First-principles data

Compound, Space group, System, Method, Calculated energy band gap [eV]
rhombohedral Al2NP, R3m, "(0001)-plane biaxial strain: -4.5%, cell clamped out of plane", HSEsol, 0.00